gaseous SiFBr2, name: dibromofluorosilyl radical | binary-encounter-Bethe (BEB) theory on G0W0 levels//ωB97X-D3(BJ) (remark: not checked against measurements) | Maxwell-averaged electron ionisation rate coefficient ⟨σv⟩ at Te = 2 eV 3.2e-16 m³/s | Maxwell-averaged electron ionisation rate coefficient ⟨σv⟩ at Te = 3 eV 2.7e-15 m³/s | Maxwell-averaged electron ionisation rate coefficient ⟨σv⟩ at Te = 5 eV 1.8e-14 m³/s | Maxwell-averaged electron ionisation rate coefficient ⟨σv⟩ at Te = 10 eV 8.9e-14 m³/s
gaseous ZnH(NiPr2), name: (diisopropylamido)hydridozinc | binary-encounter-Bethe (BEB) theory on G0W0 levels//ωB97X-D3(BJ) (remark: not checked against measurements) | Maxwell-averaged electron ionisation rate coefficient ⟨σv⟩ at Te = 2 eV 7.1e-16 m³/s | Maxwell-averaged electron ionisation rate coefficient ⟨σv⟩ at Te = 3 eV 5e-15 m³/s | Maxwell-averaged electron ionisation rate coefficient ⟨σv⟩ at Te = 5 eV 3.1e-14 m³/s | Maxwell-averaged electron ionisation rate coefficient ⟨σv⟩ at Te = 10 eV 1.6e-13 m³/s
gaseous ZrH(NHMe)3, name: hydridotris(methylamido)zirconium | binary-encounter-Bethe (BEB) theory on G0W0 levels//ωB97X-D3(BJ) (remark: not checked against measurements) | Maxwell-averaged electron ionisation rate coefficient ⟨σv⟩ at Te = 2 eV 1e-15 m³/s | Maxwell-averaged electron ionisation rate coefficient ⟨σv⟩ at Te = 3 eV 6.8e-15 m³/s | Maxwell-averaged electron ionisation rate coefficient ⟨σv⟩ at Te = 5 eV 3.8e-14 m³/s | Maxwell-averaged electron ionisation rate coefficient ⟨σv⟩ at Te = 10 eV 1.8e-13 m³/s
gaseous HOI, name: hypoiodous acid | binary-encounter-Bethe (BEB) theory on G0W0 levels//ωB97X-D3(BJ) (remark: not checked against measurements) | Maxwell-averaged electron ionisation rate coefficient ⟨σv⟩ at Te = 2 eV 2.8e-16 m³/s | Maxwell-averaged electron ionisation rate coefficient ⟨σv⟩ at Te = 3 eV 2.1e-15 m³/s | Maxwell-averaged electron ionisation rate coefficient ⟨σv⟩ at Te = 5 eV 1.2e-14 m³/s | Maxwell-averaged electron ionisation rate coefficient ⟨σv⟩ at Te = 10 eV 5.6e-14 m³/s